Compound	Case	Theory	Remark	Result
hydroxylated anatase TiO2(001), OH_t density = 4.7 nm⁻² (t = terminal)	reaction O-H* + SiH3(NiPr2) → O-SiH3* + HNiPr2 (first ligand exchange), 1.28 nm² supercell	HSE06-D3(BJ)//r2SCAN+rVV10	r2SCAN+rVV10 missed its lab check on barriers; a barrierless path may exist; a higher saddle may lie on the way; the saddle covers only a later part of the step; the saddle covers only part of the step	reverse reaction barrier relative to the adsorbed product state 0.39 eV
the reaction CH2OH* → CHOH* + H* on Ir(100)	-	rev-vdW-DF2	the saddle is mainly another motion than the bond's breaking	length of the breaking C-H bond in the transition state 1.15 Å; imaginary frequency of the transition state (magnitude, rigid slab) 128 cm⁻¹; net charge on the adsorbate at the saddle point (Bader partitioning) 0.00 e; zero-point vibrational energy correction to the forward reaction barrier -0.08 eV
amorphous In2O3	In atom (bonded to 5 O; 3.13 Å from the defect) at interstitial H (charge -1; as H on metal; nearest metals In at 1.8 Å, In at 2.0 Å, In at 2.9 Å, In at 3.1 Å and In at 3.1 Å)	r2SCAN	not checked against measurements; a learned potential made the glass; usually not the lowest form at this charge; includes a lasting rearrangement of the glass; without the cell's charged background, about 0.2 eV higher per unit of positive charge; with the core hole its sign may differ	In 1s BE shift (initial state only) vs. mean In BE of the defect-free film 0.21 eV; initial-state In 1s core-level binding energy shift relative to the same atom in the defect-free structure -0.12 eV
boron substituted on a Si site at the CSL interface between C54-type TiSi2(001) and Ta-terminated WC-type TaN(0001)	1.38 nm² per solute atom, 7:19 coincidence of surface unit cells, 4.2° in-plane rotation, strain in TaN of -1.2% and -1.8%, a-axis shortest and c-axis longest	r2SCAN	this method missed its lab check; an idealized interface, with no sites tried inside the TaN; the host has moments that may be an artifact; the conductor would break within itself first	solute-induced change in the work of separation per solute atom in the Rice-Wang model, solute on the TaN side after fracture (negative = embrittling) 0.10 eV; segregation-induced change in W_sep per unit area (solute staying on the TaN fracture surface) 0.01 J/m²
dissociation of adsorbed RuH2(PF3)4 into adsorbed RuH2(PF3)3 and PF3 on the Al-terminated RuAl(100) surface precovered with 14.9 aluminum atoms per nm²	supercell area of 1.61 nm²	RPBE//rev-vdW-DF2	the layer is metastable	transition-state energy referenced to the vapor-phase reactant 1.11 eV
F-for-O substitution in amorphous Ga-Zn oxide with 1 Ga to every 5 Zn	O site with d(O–Ga) = 1.82 Å and d(O–Zn) = 1.96, 2.02, 2.38 Å in the defect-free cell	DD-PBE0	a learned potential made the glass; not checked against measurements; one site in one model	Fermi level, counted upwards from the conduction band minimum, at which the ion takes two electrons and parts into a neutral O vacancy and a distant ion (charge +1) -0.30 eV
aqueous conversion of [Cu(C9H6NO)(H2O)4]⁺ (octahedral, doublet, ligand bound by 1 phenolic O and 1 ring N) to [Cu(C9H6NO)(H2O)3]⁺ (square pyramidal, doublet, ligand bound by 1 phenolic O and 1 ring N)	balanced by liquid water; ligand, in any protonation state: 8-hydroxyquinolinate	PBE0-D3(BJ)/SMD//B3LYP-D4 with no outer waters	not checked against measurements	standard Gibbs free energy change at 25 °C -3.6 kJ/mol
protolytic elimination of CH4 from B(CH3)2(OCH3) + CH3OH to form B(CH3)(OCH3)2 in the gas phase	-	CCSD(T)//ωB97X-D3(BJ)	the same calculation in ωB97M-V missed its lab check on activation energies	enthalpy of the singlet transition state relative to the separated reactants at 298 K 118.9 kJ/mol